Calculated properties

layered LCO / HSE / calculated band gap: 4.25 eV
MnS (P4<sub>2</sub>/mnm, no. 136) / r2SCAN+rVV10 / net magnetic moment μ: 0.00 μ_B/atom
CaC<sub>2</sub>O<sub>5</sub> (Fdd2, no. 43) / GGA-PBE / enthalpy of formation: -1.82 eV per atom
hexagonal Na<sub>3</sub>P / r²SCAN / clamped-ion permittivity ε<sub>∞</sub> computed with the r2SCAN functional: 6.33
NaAlTe2 (P-4m2) / r2SCAN+rVV10 / enthalpy of formation: -0.74 eV per atom
MnBe<sub>4</sub>Si (F-43m, no. 216) / r²SCAN / net magnetic moment μ: 0.00 μ_B/atom
Rb<sub>2</sub>InPaO<sub>5</sub> (Ima2, no. 46) / r²SCAN / theoretical density: 6.08 g/cc / cohesive energy E<sub>c</sub>: 5.27 eV per atom
Sc<sub>4</sub>I<sub>3</sub>Cl<sub>3</sub> (Cm, no. 8) / r²SCAN / clamped-ion permittivity ε<sub>∞</sub> computed with the r2SCAN functional: 6.27
Mg5Ag (P-62m) / r²SCAN / enthalpy of formation: -0.06 eV per atom
Cs<sub>2</sub>InGaBr<sub>6</sub> (Fm-3m, no. 225) / an optimally tuned hybrid (PBE-based, with a spin-orbit correction) / excess of the minimum direct energy gap over E<sub>g</sub> as predicted by the optimally tuned hybrid: 0.79 eV
Ru<sub>2</sub>ZrGe (Fm-3m, no. 225) / HSE / calculated E<sub>g</sub> (direct): 0.70 eV
La3BN4 (Cmc21) / r²SCAN / enthalpy of formation: -1.55 eV per atom
PtSeS (P3m1) / HSE / calculated E<sub>g</sub> (direct): 1.16 eV
NaSbSe<sub>2</sub> (Cc, no. 9) / r²SCAN / cell volume per atom: 28.3 A^3/atom
Na<sub>2</sub>ZrWN<sub>4</sub> (I-4, no. 82), gap: HSE06, wavelength: 589, thickness: 500 / r2SCAN with independent particles and HSE06's gap, where absorption reaches 1 per μm (remark: by direct transitions alone, 0.12 eV above the indirect gap) / photon energy at which the absorption coefficient reaches 1 μm⁻¹: 3.80 eV
LiFeNbO4 (Imm2) / r2SCAN+U / theoretical density: 4.75 g/cc
KLaGeSe<sub>4</sub> (P2<sub>1</sub>, no. 4) / HSE / calculated band gap: 2.62 eV
Al(OH)<sub>3</sub>·H<sub>2</sub>O (Pc, no. 7) / r2SCAN+D4 / enthalpy of formation: -1.62 eV per atom
orthorhombic Ir4ZnB3 (Amm2) / GGA-PBE / calculated band gap: 0.00 eV
NaLu(SO4)2 (P21/m) / HSE / calculated E<sub>g</sub> (direct): 7.93 eV
Mg<sub>2</sub>TiO<sub>3</sub>(TeO<sub>3</sub>) (R-3, no. 148) / r2SCAN+rVV10 / cell volume per atom: 12.4 A^3/atom
Mn<sub>2</sub>Zn (I4/mmm, no. 139) / r²SCAN / net magnetic moment μ: 0.00 μ_B/atom
KCuVO<sub>4</sub> (C2/c, no. 15) / r²SCAN / theoretical density: 3.40 g/cc / cohesive energy E<sub>c</sub>: 4.94 eV per atom
Li<sub>4</sub>TeO<sub>5</sub> (I4/m, no. 87) / r²SCAN / incompressibility: 69 GPa
Na<sub>2</sub>MgV<sub>4</sub>O<sub>12</sub> (R3, no. 146) / a learned potential, on a structure that the potential relaxed and DFT didn't / volume after relaxation with a machine-learning interatomic potential instead of DFT: 10.78 A^3/atom / energy of formation ΔE<sub>f</sub> from a machine-learned interatomic potential at the geometry optimized with that potential rather than DFT: -2.372 eV per atom / ΔE<sub>MLIP</sub> vs. competing phases (MLIP-relaxed, not DFT-relaxed): 115 meV atom⁻¹
CsRbAu2I6 (I-4m2) / HSEsol / enthalpy of formation: -0.76 eV per atom
Mn<sub>3</sub>Cr<sub>2</sub>S<sub>6</sub> (P-3m1, no. 164) / r²SCAN (remark: the magnetic order is undecided) / net magnetic moment μ: 1.00 μ_B/atom
AlBO<sub>3</sub> (C2/c, no. 15) / HSE / calculated band gap: 8.59 eV
NiFe<sub>2</sub>TiO<sub>6</sub> (R3, no. 146) / r2SCAN+U / theoretical density: 5.14 g/cc / decomposition energy (negative if stable): 35 meV atom⁻¹
Sr<sub>3</sub>GeO<sub>5</sub> (I4cm, no. 108) / DD-r2SCANH with spin-orbit coupling / DD-r²SCANH direct–fundamental gap difference E<sub>g</sub>,dir − E<sub>g</sub>: 0.00 eV
monoclinic Li<sub>2</sub>ZrO<sub>3</sub> / G₀W₀@r2SCAN, before the exciton / calculated G0W0 band gap without excitonic effects: 6.31 eV
PbHgF<sub>6</sub> (R-3, no. 148) / r²SCAN / theoretical density: 6.78 g/cc / decomposition energy (negative if stable): -23 meV atom⁻¹ / cohesive energy E<sub>c</sub>: 2.97 eV per atom